First-principles data

Cu (space group Fm-3m), Mn-N pair (Mn on Cu's site and interstitial N), 108-site supercell, 3.09 Å apart, sharing 3 host neighbours, N beside 6 Cu by PBEsol on rescaled r²SCAN geometries (remark: not checked against measurements) -> binding energy E<sub>b</sub> (positive values indicate an attractive interaction) -0.012 eV
Al (space group Fm-3m), Mo-H pair (Mo on Al's site and interstitial H), 108-site supercell, 1.75 Å apart, sharing 4 host neighbours, H beside 5 Al by PBEsol on rescaled r²SCAN geometries (remark: not checked against measurements; takes r2SCAN's k-mesh correction, which is too large for this functional) -> binding energy E<sub>b</sub> (positive values indicate an attractive interaction) 0.238 eV
Ti single atom on pristine 1T-phase TiS<sub>2</sub> monolayer, free-standing by HSE06+rVV10 on r²SCAN+rVV10 geometries (remark: the same calculation in r2SCAN+rVV10 missed its lab check) -> binding energy at the most stable site, relative to the free atom (positive = bound) 4.83 eV, relative energy of the permeation transition state (reference: isolated atom) -3.25 eV
iridium (Ir) (space group #225), Ti-Ti pair (Ti on Ir's site), 108-site supercell, 2.86 Å apart, on lattice sites 2.72 Å apart, sharing 4 host neighbours by DFT (r2SCAN) (remark: this method missed its lab check on indium's pairs in Cu and Ag; the interaction reaches far, so further shells and periodic images may matter) -> binding energy E<sub>b</sub> (positive values indicate an attractive interaction) -0.487 eV
one cobalt atom on an unsupported 1T-phase SnS<sub>2</sub> monolayer with one sulfur vacancy on the upper side by RPBE on r²SCAN+rVV10 geometries (remark: the same calculation in r2SCAN+rVV10 missed its lab check) -> binding energy at the most stable site, relative to the free atom (positive = bound) 4.36 eV, relative energy of the permeation transition state (reference: isolated atom) -1.91 eV, energy change from an adatom on the pristine sheet to the most stable site -0.72 eV, ΔE<sub>TS</sub> for passing through the sheet (ref. adatom on pristine sheet) 1.73 eV
one Mo atom on free-standing pristine monolayer h-BN, at 2% biaxial tension by r²SCAN+rVV10 (remark: this method missed its lab check) -> binding energy at the most stable site, relative to the free atom (positive = bound) 0.26 eV, relative energy of the permeation transition state (reference: isolated atom) 5.28 eV, energy at the most stable site relative to bulk Mo 5.73 eV, E<sub>TS</sub> for penetration vs. bulk Mo 11.27 eV
one Ru adatom on free-standing monolayer h-BN with a four-atom hole (one N and its three neighbours) whose 6 rim atoms each carry one H by r²SCAN+rVV10 (remark: this method missed its lab check; a lower state that displaces an atom of the sheet isn't counted) -> binding energy at the most stable site, relative to the free atom (positive = bound) 0.88 eV, energy at the most stable site relative to bulk Ru 5.79 eV, energy change from an adatom on the pristine sheet to the most stable site 0.01 eV
one Cs atom on suspended single-layer h-BN with a 21.8° tilt GB made of 5-7 rings, B-B bonded by r²SCAN+rVV10 (remark: this method missed its lab check) -> binding energy at the most stable site, relative to the free atom (positive = bound) 0.81 eV, relative energy of the permeation transition state (reference: isolated atom) 9.07 eV, energy at the most stable site relative to bulk Cs -0.03 eV, E<sub>TS</sub> for penetration vs. bulk Cs 9.85 eV, energy change from an adatom on the pristine sheet to the most stable site -0.53 eV, ΔE<sub>TS</sub> for passing through the sheet (ref. adatom on pristine sheet) 9.35 eV
isolated Sb atom on free-standing monolayer 1H-MoS<sub>2</sub> with one Nb-for-Mo substitution by r²SCAN+rVV10 (remark: this method missed its lab check) -> binding energy at the most stable site, relative to the free atom (positive = bound) 1.39 eV, relative energy of the permeation transition state (reference: isolated atom) 5.32 eV, energy at the most stable site relative to bulk Sb 1.40 eV, E<sub>TS</sub> for penetration vs. bulk Sb 8.11 eV, energy change from an adatom on the pristine sheet to the most stable site -1.11 eV, ΔE<sub>TS</sub> for passing through the sheet (ref. adatom on pristine sheet) 5.60 eV
Al adatom on free-standing 1H-phase MoS<sub>2</sub> monolayer under 4% biaxial tension with a top-face and a bottom-face S vacancy placed as close as possible by RPBE on r²SCAN+rVV10 geometries (remark: the same calculation in r2SCAN+rVV10 missed its lab check) -> binding energy at the most stable site, relative to the free atom (positive = bound) 2.66 eV, relative energy of the permeation transition state (reference: isolated atom) -0.86 eV, energy change from an adatom on the pristine sheet to the most stable site -1.07 eV, ΔE<sub>TS</sub> for passing through the sheet (ref. adatom on pristine sheet) 0.73 eV
single scandium adatom on suspended monolayer GaS without defects by r²SCAN+rVV10 (remark: this method missed its lab check; a lower state that displaces an atom of the sheet isn't counted) -> binding energy at the most stable site, relative to the free atom (positive = bound) 2.57 eV, energy at the most stable site relative to bulk Sc 1.63 eV
single Na atom on a freestanding h-BN sheet, one layer thick, with a divacancy by r²SCAN+rVV10 (remark: this method missed its lab check) -> binding energy at the most stable site, relative to the free atom (positive = bound) 3.71 eV, relative energy of the permeation transition state (reference: isolated atom) -1.61 eV, energy at the most stable site relative to bulk Na -2.58 eV, E<sub>TS</sub> for penetration vs. bulk Na -0.47 eV, energy change from an adatom on the pristine sheet to the most stable site -3.57 eV, ΔE<sub>TS</sub> for passing through the sheet (ref. adatom on pristine sheet) -1.47 eV
one Nb atom on free-standing graphene with a N-substituted C monovacancy (3 N atoms replacing the rim atoms) by r²SCAN+rVV10 (remark: this method missed its lab check) -> binding energy at the most stable site, relative to the free atom (positive = bound) 5.96 eV, energy at the most stable site relative to bulk Nb 0.81 eV, energy change from an adatom on the pristine sheet to the most stable site -4.71 eV
single Na atom on unsupported graphene with a six-carbon pore, one hexagon in size, whose 6 pore-edge atoms are substituted by O by HSE06+rVV10 on r²SCAN+rVV10 geometries (remark: the same calculation in r2SCAN+rVV10 missed its lab check) -> binding energy at the most stable site, relative to the free atom (positive = bound) 1.69 eV, energy change from an adatom on the pristine sheet to the most stable site -0.90 eV
Cd single atom on pristine 2D hexagonal bilayer SiO<sub>2</sub>, free-standing by RPBE on r²SCAN+rVV10 geometries (remark: the same calculation in r2SCAN+rVV10 missed its lab check) -> binding energy at the most stable site, relative to the free atom (positive = bound) -0.15 eV, relative energy of the permeation transition state (reference: isolated atom) 2.48 eV
one Na atom on free-standing monolayer 1H-MoS2 with one S vacancy in the upper face, at 4% biaxial tension by r²SCAN+rVV10 (remark: this method missed its lab check) -> binding energy at the most stable site, relative to the free atom (positive = bound) 2.78 eV, relative energy of the permeation transition state (reference: isolated atom) 2.06 eV, energy at the most stable site relative to bulk Na -1.65 eV, E<sub>TS</sub> for penetration vs. bulk Na 3.20 eV, energy change from an adatom on the pristine sheet to the most stable site -0.64 eV, ΔE<sub>TS</sub> for passing through the sheet (ref. adatom on pristine sheet) 4.20 eV
single Mg atom on unsupported graphene with a six-carbon pore, one hexagon in size, whose 6 pore-edge atoms are substituted by O by rev-vdW-DF2 on r²SCAN+rVV10 geometries (remark: the same calculation in r2SCAN+rVV10 missed its lab check) -> binding energy at the most stable site, relative to the free atom (positive = bound) 0.19 eV, relative energy of the permeation transition state (reference: isolated atom) 0.12 eV, energy change from an adatom on the pristine sheet to the most stable site -0.03 eV, ΔE<sub>TS</sub> for passing through the sheet (ref. adatom on pristine sheet) 0.27 eV
single Ni atom on Te-deficient freestanding monolayer 1H-MoTe<sub>2</sub>, one Te atom removed from the top surface by HSE06+rVV10 on r²SCAN+rVV10 geometries (remark: the same calculation in r2SCAN+rVV10 missed its lab check) -> binding energy at the most stable site, relative to the free atom (positive = bound) 3.77 eV, relative energy of the permeation transition state (reference: isolated atom) -2.90 eV
one Mo atom on free-standing monolayer 1H-WSe2 with O in place of one Se of the upper face by RPBE on r²SCAN+rVV10 geometries (remark: the same calculation in r2SCAN+rVV10 missed its lab check; a lower state that displaces an atom of the sheet isn't counted) -> binding energy at the most stable site, relative to the free atom (positive = bound) 1.24 eV, energy change from an adatom on the pristine sheet to the most stable site -0.99 eV
single Co atom on free-standing monolayer 1H-WS<sub>2</sub> with a V_WS6 vacancy complex (one W and its six S neighbours missing) by rev-vdW-DF2 on r²SCAN+rVV10 geometries (remark: the same calculation in r2SCAN+rVV10 missed its lab check; the empty opening is metastable) -> binding energy at the most stable site, relative to the free atom (positive = bound) 6.10 eV, energy change from an adatom on the pristine sheet to the most stable site -3.59 eV
one W atom on free-standing monolayer 1H-WSe2 with a vacancy of one W and three of its Se neighbours (cut from the upper face) by r²SCAN+rVV10 (remark: this method missed its lab check) -> binding energy at the most stable site, relative to the free atom (positive = bound) 8.65 eV, relative energy of the permeation transition state (reference: isolated atom) -7.23 eV, energy at the most stable site relative to bulk W -0.29 eV, E<sub>TS</sub> for penetration vs. bulk W 1.12 eV, energy change from an adatom on the pristine sheet to the most stable site -7.47 eV, ΔE<sub>TS</sub> for passing through the sheet (ref. adatom on pristine sheet) -6.05 eV
single Ni adatom on free-standing pristine monolayer 1H-WSe<sub>2</sub> under 4% biaxial tensile strain by r²SCAN+rVV10 (remark: this method missed its lab check) -> binding energy at the most stable site, relative to the free atom (positive = bound) 3.42 eV, relative energy of the permeation transition state (reference: isolated atom) -2.47 eV, energy at the most stable site relative to bulk Ni 1.43 eV, E<sub>TS</sub> for penetration vs. bulk Ni 2.38 eV
one Cr atom on free-standing graphene with a six-atom hole (one ring) whose 6 rim atoms each carry one H by r²SCAN+rVV10 (remark: this method missed its lab check) -> binding energy at the most stable site, relative to the free atom (positive = bound) 0.62 eV, relative energy of the permeation transition state (reference: isolated atom) 0.87 eV, energy at the most stable site relative to bulk Cr 3.13 eV, E<sub>TS</sub> for penetration vs. bulk Cr 4.62 eV, energy change from an adatom on the pristine sheet to the most stable site -0.20 eV, ΔE<sub>TS</sub> for passing through the sheet (ref. adatom on pristine sheet) 1.29 eV
single Cu atom on freestanding pristine monolayer 1H-MoS<sub>2</sub> by HSE06+rVV10 on r²SCAN+rVV10 geometries (remark: the same calculation in r2SCAN+rVV10 missed its lab check) -> binding energy at the most stable site, relative to the free atom (positive = bound) 1.37 eV, relative energy of the permeation transition state (reference: isolated atom) 2.72 eV